Calculated properties

[DFT (r2SCAN)] MgFeIr4Ga2 (space group P4/mmm), (001) surface, ending in 2 Ir over FeGa and, on the other side, ending in MgGa over 2 Ir: mean surface energy γ = 2.42 J/m2, directionally averaged mean tensile surface stress f = 2.6 N/m